Computed values

AuSc3N [Pm-3m] | r2SCAN meta-GGA | reflectance (450 nm): 42 % | reflectance (550 nm): 50 % | reflectance (633 nm): 41 % | reflectance (650 nm): 39 %
ordered Hf0.25Zr0.75Ru [Pmmm] | r2SCAN meta-GGA | interband ε2 (3 eV): 19 | interband ε2 (5 eV): 14
K4(H6TeO6)(P4O12)·2H2O [C2/c] | r²SCAN shifted to the HSE06 gap | onset of direct absorption at 1 per μm: 6.38 eV | calculated onset above band gap: 0.44 eV | onset of direct absorption at 10 per μm: 6.99 eV | direct absorption at 589 nm: 0.00 per μm | efficiency of an ideal solar cell 0.5 μm thick by direct absorption: 0.0 %
Ga2NbZr2 [P4/mbm] | r2SCAN meta-GGA | plasma frequency: 2.74 eV | rms Fermi velocity: 2.75 ×10⁵ m/s | resistivity times mean free path: 19.3 ×10⁻¹⁶ Ω m² | lowest plasma frequency: 2.71 eV | highest plasma frequency: 2.78 eV | resistivity times mean free path along best axis: 19.2 ×10⁻¹⁶ Ω m²
GdKRb2Cl6 [Fm-3m] | r²SCAN+rVV10 shifted to the HSE06 gap | onset of direct absorption at 10 per μm: 7.29 eV | direct absorption at 589 nm: 0.00 per μm | efficiency of an ideal solar cell 0.5 μm thick by direct absorption: 0.0 %
NiZr5Sb3 [P6_3/mcm] | r2SCAN meta-GGA | plasma frequency: 3.09 eV | rms Fermi velocity: 3.23 ×10⁵ m/s | resistivity times mean free path: 18.6 ×10⁻¹⁶ Ω m² | lowest plasma frequency: 2.21 eV | highest plasma frequency: 4.34 eV | resistivity times mean free path along best axis: 9.99 ×10⁻¹⁶ Ω m²
Ba3ZnO4 [R-3c] | HSE06 hybrid DFT | calculated band gap: 3.5 eV
Sr2CoIrO6 [P-1] | r²SCAN+U | calculated least direct gap: 0.86 eV | calculated band gap with spin-orbit coupling: 0.50 eV
AuBi2Se [R-3m] | r²SCAN+rVV10 | states at Fermi level with spin-orbit coupling: 0.54 per eV per atom
Sn16Co4Ba3 [I4/mmm] | r2SCAN meta-GGA | site moments (Co): 0.33 μB
Pu2SrCs3Cl9 [P-3m1] | r²SCAN+rVV10 | magnetic moment: 0.8 μB per atom
ordered Ba0.5Sr0.5Mg5 [Pmmm] | r2SCAN meta-GGA | interband ε2 (3 eV): 5.6 | interband ε2 (5 eV): 1.3